First-principles data

non-crystalline Ga-Zn oxide of metal composition Ga:Zn = 1:5, Zn atom (with a share of the trapped electrons; neighbours O at 2.02, 2.02 and 2.07 Å; nearest metal Ga at 2.44 Å; 1.59 Å from the defect) at an O vacancy (charge 0; the missing O was bonded to 1 Ga and 3 Zn; nearest metals Ga at 1.5 Å, Zn at 1.6 Å, Zn at 2.7 Å, Zn at 2.8 Å and Zn at 3.1 Å)
functional: r2SCAN ΔSCF
remark: not checked against measurements; a learned potential made the glass
Zn 2p core-level binding energy shift relative to the Zn average in the defect-free film: -0.39 eV